compound & space group & method & remark & formation energy [eV/atom] \\
\hline
Ag$_{2}$CuSe$_{4}$Sn & #82 & GAM & doubtful: it includes the strain energy of another functional's geometry & -0.11 \\